First-principles data

Mn$_{2}$Co$_{5}$Pt (space group No. 123)
functional: PET-OMat-S (machine-learned potential)
lowest optical phonon frequency at Γ (imaginary shown as negative): 79.71 cm^-1

HfSeTe (space group No. 156), -3% uniaxial strain along [1-100]
functional: PBE+D3(BJ)
mean density of states in a window of roughly ±0.2 eV centred on E$_{F}$: 0.249 states/eV per atom
Fermi velocity averaged over the Fermi surface: 4.689 10⁵ m/s
ΔE vs. the undeformed cell: 6.099 meV/atom
applied uniaxial stress (σ > 0 for tension): -2.395 GPa